Crystal; Space group; System; Theory; C_Q(¹¹B) [MHz]; Quadrupole asymmetry parameter; Voronoi spin population of the atom [electrons]; Site-projected net spin of s character (PAW sphere) [electrons]; Spin-up minus spin-down p occupation in the atom's PAW sphere [electrons]
h-boron nitride; P6₃/mmc; beryllium substituting for boron paired with aluminum substituting for boron, at the measured lattice, charge 0, spin 1/2, about C1 symmetry, nucleus: B with 3 N at 1.41 to 1.44 Å, 1.41 Å from the atom with the most spin; hybrid DFT (HSE06); 3.84; 0.07; -0.001; -0.005; -0.013